Computed values

| formula | symmetry | case | theory | remark | result |
|---|---|---|---|---|---|
| TiCrIr6 | No. 187 | - | hybrid DFT (HSE06) | - | near-Fermi-level density of states (DOS, window half-width ≈ 0.4 eV) 0.390 states/eV per atom |
| Sr2IrZn | R3m | Zr substituting for Sr (site 1 of 2), 1 in 14 | GAM | - | near-Fermi-level density of states (DOS, window half-width ≈ 0.4 eV) 0.624 states/eV per atom |
| Ni6In2SnSb | No. 187 | - | AM05 | - | near-Fermi-level density of states (DOS, window half-width ≈ 0.4 eV) 0.646 states/eV per atom |
| La2Pd4AuSb3 | No. 21 | Pt replacing Pd (site 2 of 3), substitution level 1/12 | DFT (LDA) | - | near-Fermi-level density of states (DOS, window half-width ≈ 0.4 eV) 0.468 states/eV per atom |
| ordered Mg2.5Zn0.5Ag | No. 55 | - | DFT-PBEsol | - | near-Fermi-level density of states (DOS, window half-width ≈ 0.4 eV) 0.296 states/eV per atom |
| Ba2Pd4ZnAs3 | P-4m2 | neutral Zn-on-As antisite (4-fold site), 30-atom cell | OFR2 | - | near-Fermi-level density of states (DOS, window half-width ≈ 0.4 eV) 0.535 states/eV per atom |
| VCrRu2 | P4/mmm | - | DFT-PBEsol | - | near-Fermi-level density of states (DOS, window half-width ≈ 0.4 eV) 1.229 states/eV per atom; degree of spin polarisation around E_F 44.47 %; highest spin moment of any atom 2.080 Bohr magnetons; enthalpy of mixing ΔH_mix from the Pm-3m end members VRu and CrRu -25.76 meV/atom |
| La2MnIr3Si4 | No. 21 | Al replacing Si (site 3 of 3), substitution level 1/12 | HISS | - | near-Fermi-level density of states (DOS, window half-width ≈ 0.4 eV) 0.436 states/eV per atom; degree of spin polarisation around E_F 3.97 %; net spin magnetic moment per cell 11.61 Bohr magnetons; highest spin moment of any atom 4.052 Bohr magnetons |
| ZrPdSi | No. 157 | - | MS-PBEl | - | near-Fermi-level density of states (DOS, window half-width ≈ 0.4 eV) 0.469 states/eV per atom |
| Pt2In3 | P-3m1 | Fe substituting for In (6-fold site), 5.56% Fe | HSE12 | - | near-Fermi-level density of states (DOS, window half-width ≈ 0.4 eV) 0.215 states/eV per atom; degree of spin polarisation around E_F -11.68 %; net spin magnetic moment per cell 3.723 Bohr magnetons; highest spin moment of any atom 3.624 Bohr magnetons |
| MnPtCo2Ni4B8 | No. 8 | - | DFT (LDA) | - | near-Fermi-level density of states (DOS, window half-width ≈ 0.4 eV) 0.420 states/eV per atom |
| MgZrSc5Sn | No. 38 | - | DFT (LDA) | - | near-Fermi-level density of states (DOS, window half-width ≈ 0.4 eV) 1.328 states/eV per atom; enthalpy of mixing ΔH_mix from the P-6m2 end members MgZr6Sn and MgSc6Sn 12.84 meV/atom |
| Cu7BiO12 | No. 204 | neutral missing Cu atom (4-fold site), calculated in a cell of 40 atoms | BEEF-vdW | - | near-Fermi-level density of states (DOS, window half-width ≈ 0.4 eV) 0.582 states/eV per atom |
| AgCu2GaS4 | No. 121 | Sn replacing Ga, substitution level 1/4 | r2SCAN+SOC | - | near-Fermi-level density of states (DOS, window half-width ≈ 0.4 eV) 0.596 states/eV per atom |
| Co8Pt | No. 139 | - | DFT (r2SCAN) | - | near-Fermi-level density of states (DOS, window half-width ≈ 0.4 eV) 0.802 states/eV per atom; degree of spin polarisation around E_F -66.40 %; highest spin moment of any atom 1.992 Bohr magnetons |
| W4NiIr5Co6 | No. 1 | closely spaced impurity pair | DFT (r2SCAN) | - | near-Fermi-level density of states (DOS, window half-width ≈ 0.4 eV) 0.570 states/eV per atom; degree of spin polarisation around E_F 6.41 %; net spin magnetic moment per cell 12.58 Bohr magnetons; highest spin moment of any atom 1.462 Bohr magnetons |
| MgPt2 | I41/amd | neutral Pt-on-Mg antisite, 24-atom cell | hybrid DFT (HSE06) | - | near-Fermi-level density of states (DOS, window half-width ≈ 0.4 eV) 0.385 states/eV per atom |
| AuAg4Ga | No. 38 | neutral missing Au atom, calculated in a cell of 36 atoms | DFT-PBEsol | - | near-Fermi-level density of states (DOS, window half-width ≈ 0.4 eV) 0.276 states/eV per atom |
| MoNi5 | No. 189 | - | DFT (r2SCAN) | - | near-Fermi-level density of states (DOS, window half-width ≈ 0.4 eV) 1.095 states/eV per atom |
| ScTi2Ru3 | P4/mmm | Ni substituting for Ru (next to 6 Ru and 8 Ti), 1 in 12 | hybrid DFT (HSE06) | - | near-Fermi-level density of states (DOS, window half-width ≈ 0.4 eV) 0.238 states/eV per atom |
| V10Ge7 | No. 162 | Sb replacing Ge (12-fold site), substitution level 1/14 | DFT (r2SCAN) | - | near-Fermi-level density of states (DOS, window half-width ≈ 0.4 eV) 0.754 states/eV per atom |
| Ba2Zn4Ga3Ge | No. 21 | - | optB88-vdW | - | near-Fermi-level density of states (DOS, window half-width ≈ 0.4 eV) 0.443 states/eV per atom |
| Zr2Ta3Si4 | No. 14 | neutral missing Si atom (next to 1 Si, 5 Ta and 3 Zr), calculated in a cell of 36 atoms | DFT-PBEsol | - | near-Fermi-level density of states (DOS, window half-width ≈ 0.4 eV) 0.329 states/eV per atom |
| RaMnN3 | No. 63 | - | DFT-PBEsol | - | near-Fermi-level density of states (DOS, window half-width ≈ 0.4 eV) 0.437 states/eV per atom |
| TiMoS2Te2 | No. 187 | Sb replacing Mo, substitution level 1/4 | r2SCAN+rVV10 | - | near-Fermi-level density of states (DOS, window half-width ≈ 0.4 eV) 0.456 states/eV per atom |
| BaPt2Zn4 | No. 136 | Au replacing Pt, substitution level 1/8 | r2SCAN+SOC | - | near-Fermi-level density of states (DOS, window half-width ≈ 0.4 eV) 0.293 states/eV per atom |
| Ta3Si5C8 | Pm | Ga substituting for Si (site 4 of 5), 1 in 10 | HSEsol | - | near-Fermi-level density of states (DOS, window half-width ≈ 0.4 eV) 0.280 states/eV per atom |
| ScPdAg | No. 63 | - | DFT-PBEsol | - | near-Fermi-level density of states (DOS, window half-width ≈ 0.4 eV) 0.466 states/eV per atom |
| TiRu3P2 | No. 26 | neutral missing Ru atom (site 2 of 3), calculated in a cell of 24 atoms | MS2 | - | near-Fermi-level density of states (DOS, window half-width ≈ 0.4 eV) 0.546 states/eV per atom |
| CaInGe | No. 194 | Ta replacing Ca (next to 6 Ge), doped with 25% tantalum | r2SCAN+SOC | doubtful: it relaxed to a cell whose proportions differ from the given one's by over 8% | near-Fermi-level density of states (DOS, window half-width ≈ 0.4 eV) 0.466 states/eV per atom |
| ordered V3W0.5Mo0.5 | No. 38 | - | HSE03 | - | near-Fermi-level density of states (DOS, window half-width ≈ 0.4 eV) 0.994 states/eV per atom |
| Hf6Al2N | Fm-3m | - | DFT (r2SCAN) | - | near-Fermi-level density of states (DOS, window half-width ≈ 0.4 eV) 0.748 states/eV per atom |